Computed values

- monoclinic ZrTiN₂O(0 1 0) surface (space group Cc), film thickness 8.1 Å: MACE-MPA-0 (machine-learned potential) surface energy 1.2 J/m²
- monoclinic Sb₄Se₃Te₃ (space group C2/m): PBEsol volume 29 Å³ per atom
- triclinic SnGeSi₂O₈ (space group P1): PBE (remark: doubtful) hole mass (harmonic mean over directions) 2.042 m_e
- awaruite (FeNi₃), (1 1 1) slab, film thickness 6.0 Å: PBEsol density of states within about 0.2 eV of the Fermi level 0.967 states/eV per atom, largest spin moment on one atom 2.933 μB
- GeSi15 (space group Amm2): r2SCAN lattice constant a 7.717 Å, lattice constant b 7.711 Å, lattice constant c 10.89 Å
- BNbO4 (space group I41/amd): r2SCAN formation energy -2.7 eV per atom
- MgZnO2 (space group R3m), (11-20) surface, 6.5 Å film: LDA electron affinity 4.0 eV
- In6Se3Te2S (space group Cm), sheet, 1 layer: r2SCAN+D4 (remark: doubtful) electron affinity 4.0 eV
- tetragonal HfTi₃O₈ (space group P4̄m2), Nb dopant on a Ti site (Nb_Ti) (site 2 of 2), Nb doping level: 16.7%: PBE lattice constant a 3.883 Å, lattice constant c 9.939 Å, mean distance from the doped site to its 6 nearest neighbours 1.999 Å, change in volume per atom 1.706 %
- monoclinic SnGe₂Si₅ (space group Cm): PET-OMAD-S (machine-learned potential) energy of mixing from Sn3Si5 and Ge3Si5 in the Cm structure 15.24 meV/atom
- trigonal Ga₄TeSe₂S (space group P3m1): PBE+D3(BJ) lattice constant a 3.818 Å, lattice constant c 16.09 Å
- 2H-silicon carbide(101̄0) surface (space group P6₃mc), 13.3 Å layer with hydrogen surface passivation: rev-vdW-DF2 calculated smallest direct gap 3.095 eV [experiment: bulk SiC (3C, F-43m): smallest direct gap = 6.0 eV (298 K)]
- hexagonal Hf₃As₂S₃ (space group P6̄2m): PW91 (remark: doubtful: it includes the strain energy of another functional's geometry) formation energy -1.2 eV per atom
- TiSi3O8 (space group P3m1): SevenNet-l3i5 (machine-learned potential) volume 19 Å³ per atom
- orthorhombic HfZrTi₂VN₅ (space group Imm2): SevenNet-l3i5 (machine-learned potential) shear modulus (Hill average) 113.0 GPa, Young's modulus (Hill average) 296.4 GPa, highest zone-centre vibration of the computed cell 587.7 cm⁻¹, energy of mixing from Zr2Ti2VN5 and Hf2Ti2VN5 in the Imm2 structure -3.688 meV/atom, Poisson's ratio (Hill average) 0.312, longitudinal speed of sound in a polycrystal 7.321 km/s
- monoclinic Y₂ScGaN₄(0 1 0) surface (space group Cm), film thickness 6.5 Å: PW91 ionization potential 2.9 eV
- tetragonal CuSn₅O₆ (space group P4mm), N dopant on an O site (N_O) (site 1 of 3), N doping level: 16.7%: rev-vdW-DF2 lattice constant a 3.835 Å, lattice constant c 13.61 Å, mean distance from the doped site to its 2 nearest neighbours 1.955 Å, change in volume per atom -2.580 %
- Cs3K3ZnSe4 (space group P63mc): PBE+D3 (remark: doubtful: it includes the strain energy of another functional's geometry) energy of mixing from K6ZnSe4 and Cs6ZnSe4 in the P63mc structure -17.81 meV/atom
- Bi4S3Te3 (space group C2/m): PET-OMAD-S (machine-learned potential) (remark: doubtful: it includes the strain energy of another functional's geometry) formation energy -0.3 eV per atom
- NiSi2, (111) film, about 9 Å thick, with Mo for the outermost Si: PBE density of states within about 0.2 eV of the Fermi level 0.619 states/eV per atom, spin polarisation near the Fermi level 81.93 %, largest spin moment on one atom 1.410 μB
- trigonal TaTi₃Se₈ (space group P3̄m1), neutral Se monovacancy (V_Se) (site 2 of 4), periodic cell with 36 atoms: PBE+D3(BJ) mean outward shift of the defect site's first shell of neighbours 0.271 Å, largest shift of a host atom 0.300 Å
- KSbO3 (space group R-3): r2SCAN formation energy -1.8 eV per atom
- L10 CoNi (space group P4/mmm), (110) surface, 6.9 Å film: r2SCAN work function 4.6 eV
- CdSiNSb (space group P3m1), (11-20) surface, 3.9 Å film: LDA electron affinity 3.5 eV
- cubic In₄P₃N (space group P4̄3m): PBE+D3(BJ) (remark: doubtful: it includes the strain energy of another functional's geometry) formation energy -0.1 eV per atom
- trigonal In₂SeS (space group P3̄m1): revPBE+D3(BJ) volume 27 Å³ per atom
- tetragonal InGaAl₂N₄ (space group P4̄2m), neutral native N interstitial (Nᵢ), 64-atom supercell, elemental reference states: PBE (remark: doubtful: it includes the strain energy of another functional's geometry) formation energy 4.0 eV
- tetragonal Ta₄N₅ (space group I4/m), S dopant on a N site (S_N) (5-fold site), 1 in every 20 substituted: r2SCAN density of states within about 0.4 eV of the Fermi level 0.191 states/eV per atom
- orthorhombic antimony sulfoiodide (SbSI) (space group Pnma): PBE+D3(BJ) formation energy -0.6 eV per atom [experiment: SbSI (phase not stated): formation enthalpy = -25.4 kcal/mol (vapour pressure measurement)]
- trigonal GaAl₅As₆ (space group P3m1): HSE06 calculated widest gap near the Fermi level 2.038 eV, calculated gap between filled and empty levels 2.038 eV
- body-centered tetragonal indium(1 1 0) surface, film thickness 9.7 Å: LDA density of states within about 0.2 eV of the Fermi level 0.445 states/eV per atom
- indium arsenide (InAs), thin (110)-oriented layer, with a thickness of about 11 Å: r2SCAN electron affinity 4.1 eV